{"formula": "diamond cubic Si", "sg": "Fd-3m", "case": "interstitial Sc, charge 0, spin 3/2, about Td symmetry, nucleus: Sc with 10 Si at 2.50 to 2.79 Å, part of the defect and with the most spin", "xc": "HSE06", "remark": "the ground state is unsure; sensitive to the k-mesh", "N↑ − N↓ in the atom's Voronoi cell [electrons]": 0.670, "integrated s spin density inside the atomic PAW sphere [electrons]": 0.009, "p-projected spin magnetization within the atom's PAW sphere [electrons]": 0.013, "d-orbital spin population in the atom's PAW sphere [electrons]": 0.564}